DFT results

compound, space group, theory, result, experiment
orthorhombic YHfPt, Pnma, r²SCAN, reflectivity (450 nm) 38 %; reflectivity (550 nm) 45 %; reflectivity (633 nm) 50 %; reflectivity (650 nm) 50 %, -
tetragonal Ba5Yb8Zn4O21, I4/m, r²SCAN, Yb spin moment magnitude (with SOC) 0.84 Bohr magnetons, -
orthorhombic Sr2HgF6, Immm, r²SCAN, shear modulus 26.1 GPa; Young's modulus of elasticity 70.7 GPa; Poisson ratio (ν) 0.36; mass density 5.82 g/cm^3; bulk modulus under hydrostatic loading 82.9 GPa; elastic anisotropy index Aᵁ 0.81, -
orthorhombic Ba4AgI5, Immm, r2SCAN+rVV10, average Ag Bader charge -1.51 e; average Ba Bader charge 1.37 e; average I Bader charge -0.80 e, -
monoclinic Ca3Pt2Sn4, C2/m, r²SCAN, mean Ca Bader volume 14.8 Å^3; mean Pt Bader volume 30.3 Å^3; mean Sn Bader volume 30.3 Å^3, -
cubic Y2(CO3)3, I213, GW (G0W0@r2SCAN), calculated direct gap Eg^dir 9.16 eV; quasiparticle weight at the valence band maximum 0.80; quasiparticle weight at the conduction band minimum 0.88; calculated Eg (with SOC) 9.07 eV; calculated lowest direct energy gap with spin–orbit effects 9.16 eV, -
monoclinic Fe2InO4, C2/m, HSE, calculated bandgap energy 0.78 eV, -
monoclinic BaHgMnBr4, P21/m, r2SCAN+U+rVV10, hole DOS mass mdh 6.6 mₑ; VB effective density of states at 300 K 4.2e+20 cm^-3; E(VB) − E(VB−1) in the spin channel of the valence-band maximum 0.00 eV, -
Ca6Ga5Al, Cmmm, r²SCAN, mean atomic volume 24.4 Å³/atom, -
monoclinic CsTbP4O12, P21, r²SCAN, elastic constant C46 4.7 GPa, -
tetragonal AgCu2TaS4, P-42m, r²SCAN, occupation n_4d per Ag atom 9.8; normalized first moment of the occupied Ag 4d projected density of states about the VBM -3.75 eV; occupation n_3d per Cu atom 9.7; normalized first moment of the occupied Cu 3d projected density of states about the VBM -2.10 eV; occupation n_5d per Ta atom 3.9; occupation n_3p per S atom 4.6, -
Zn2SiO4-II, -, HSE, calculated direct gap Eg^dir 4.81 eV; calculated Eg (with SOC) 4.74 eV, "Zn2SiO4 (willemite, R-3): band gap = 5.4 eV"
monoclinic Sr2Pt2In3Sn, Cm, r²SCAN, Sr-4d N(EF) per eV per Sr atom 0.35; Pt-5d N(EF) per eV per Pt atom 0.19; In-5s N(EF) per eV per In atom 0.060; In-5p N(EF) per eV per In atom 0.38; Sn-5s N(EF) per eV per Sn atom 0.054; Sn-5p N(EF) per eV per Sn atom 0.37, -
orthorhombic AuScOSe, P2221, r²SCAN, mean atomic volume 19.8 Å³/atom, -
rhombohedral MgScSe2, R-3m, r²SCAN, real part of the dielectric constant at a wavelength of 633 nm 3.0; Im(ε) at 633 nm 1.6, -
rhombohedral Tl8PaSe6, R-3, r2SCAN+rVV10 shifted to the HSE06 gap, calculated energy difference ΔE (absorption onset minus band gap) 0.10 eV; direct absorption onset at α = 10 μm⁻¹ 3.10 eV; absorption coefficient at 589 nm from direct transitions 1.4 per μm; limiting efficiency of a 0.5-micrometre-thick solar cell based on the direct absorption spectrum 22.2 %, -